{"compound": "hydroxylated rutile SnO₂(110) at terminal and bridging OH coverages of 4.7 and 4.7 per nm²", "system": "reaction O-H* + Sn(NEtMe)4 → O-Sn(NEtMe)3* + HNEtMe (first ligand exchange), 1.29 nm² cell", "method": "rev-vdW-DF2//r2SCAN+rVV10", "remark": "not checked against measurements; other bonds change too; sensitive to the slab's thickness", "binding energy before reaction (negative if bound) [eV]": -0.98, "E_rxn (separated products vs. separated reactants) [eV]": -0.89, "reaction energy from separated reactants to adsorbed products, before desorption [eV]": -1.77, "energy of desorption of the gaseous product [eV]": 0.87}
{"compound": "a free-standing (100) film of 6 cation layers cut from cubic (fluorite, Fm-3m) CeO2", "system": "at -2% biaxial strain, bare", "method": "PBEsol on r2SCAN+rVV10 geometries", "remark": "not checked against measurements", "surface energy γ (mean of both faces, relative to the equally strained crystal) [J m⁻²]": 1.64, "energy relative to the bulk cubic (fluorite, Fm-3m) phase without strain [meV per cation]": 504.0, "energy of the equally strained crystal that it was cut from relative to the bulk cubic (fluorite, Fm-3m) phase without strain [meV per cation]": 21.1, "vacuum-level difference ΔE_vac between the two sides (absolute value) [eV]": 0.00}
{"compound": "S at the coincidence interface of Mo(110) with two sheets of graphene", "system": "one solute atom per 1.12 nm², matched at 16:22 surface cells, rotated by 6.2°, graphene strained by -0.1% and -2.6%", "method": "rev-vdW-DF2", "remark": "the same calculation in r2SCAN missed its lab check; an idealized interface, with no sites tried inside the graphene", "change in work of separation per solute atom (Rice-Wang model, solute left on the graphene surface, negative for embrittlement) [eV]": 3.54}
{"compound": "single adatom of In on a one-layer-thick WSe₂ sheet", "method": "rev-vdW-DF2", "remark": "the same calculation in r2SCAN+rVV10 missed its lab check on barriers", "lowest-barrier direction's hop activation energy [eV]": 0.086}
{"compound": "pristine Co(0001)", "system": "surface Co atom (bonded to 9 Co, and to F of the adsorbate; 0.1 Å above the adsorbate-free surface's top heavy atom; one of 6 alike) beside intact adsorbed WF6, coverage 1.19 per nm²", "method": "r2SCAN ΔSCF on r2SCAN+rVV10 geometries", "remark": "its lab check passed, but had no case like this; partly dissociated, with a bond stretched by over 18%; about the mean of a spin-split line", "Co 2p3/2 CLS relative to the substrate component [eV]": -0.11, "Co 2p3/2 initial-state shift vs. the substrate line [eV]": -0.16, "final-state term of ΔEB(Co 2p3/2) relative to the substrate peak [eV]": 0.05}
{"compound": "Cl occupying the oxygen site in underdense a-InGaZnO₄ (ρ = 5.24 g cm⁻³)", "system": "at an O site originally bonded to Ga at 1.82 Å, Zn at 1.90 Å, In at 2.11 Å", "method": "DD-PBE0", "remark": "a learned potential made the glass; not checked against measurements; one site in one model", "Fermi level, counted upwards from the conduction band minimum, at which the ion takes two electrons and parts into a neutral O vacancy and a distant ion (charge +1) [eV]": -0.63}
{"compound": "amorphous multicomponent oxide with In, Ga and Zn cations in a mole ratio of 5:1:6", "system": "Zn atom (bonded to 5 O; to 4 O without the defect; 3.99 Å from the defect) at an O vacancy holding one H (charge +1; as H on metal; the missing O was bonded to 2 In and 1 Ga; nearest metals Ga at 1.8 Å, In at 2.5 Å, In at 2.5 Å, Zn at 3.2 Å and In at 3.6 Å)", "method": "HSE06 on r2SCAN geometries", "remark": "such values missed their lab check; a learned potential made the glass", "⁶⁷Zn NQCC (C_Q) [MHz]": -11.6}
{"compound": "aqueous conversion of [Ca(HSO4)(H2O)7]⁺ (square antiprismatic, singlet, ligand bound by 1 sulfuryl O, protonated at sulfuryl O) to [Ca(HSO4)(H2O)5]⁺ (pentagonal bipyramidal, singlet, ligand bound by 2 sulfuryl O, protonated at sulfuryl O)", "system": "balanced by liquid water; ligand, in any protonation state: sulfate", "method": "ωB97M-V/SMD//B3LYP-D4 with no outer waters", "remark": "not checked against measurements", "standard free energy change ΔG° at 25 °C [kJ mol⁻¹]": 3.4}
{"compound": "bare Cu2O(111)", "system": "intact adsorbed acetylacetone (enol), coverage 0.81 per nm²", "method": "r2SCAN on r2SCAN+rVV10 geometries", "remark": "another termination may be more stable; the surface is metastable, as it has a lower form; includes a rearrangement of the slab", "adsorption-induced vacuum level shift ΔE_vac (relative to the surface without adsorbate) [eV]": -1.38}
{"compound": "gaseous CH3B(CH3)SiF2CH3", "method": "ωB97X-D3(BJ)", "molecular dipole moment [D]": 2.68}
{"compound": "AlN in the flat-layer P6_3/mmc-type hexagonal structure (planarity imposed), with Li on 2.08% and Si on 4.17% of cation sites", "system": "stress-free, one quasi-random Al45Si2LiN48 cell", "method": "LDA", "remark": "not checked against measurements", "a-axis lattice constant [angstrom]": 3.271, "c-axis lattice constant [angstrom]": 4.100}
{"compound": "CdTe", "space_group": "F-43m", "system": "interstitial Na at the Cd core of the 30° Shockley partial, Burgers vector 1/6⟨112⟩, line along ⟨110⟩, glide plane (111), core structure: glide set, unreconstructed, one defect per 18.5 Å of line", "method": "r2SCAN", "nearest-neighbor distance of Na at the dislocation core, charge state +1 [angstrom]": 3.09, "Löwdin charge on Na at the dislocation core in charge state +1 [e]": 0.59, "distance from the dislocation core center to the most stable site, q = +1 [angstrom]": 5.7, "excess Voronoi cell volume in the defect-free core at its preferred segregation site (charge state +1) [%]": 2.0}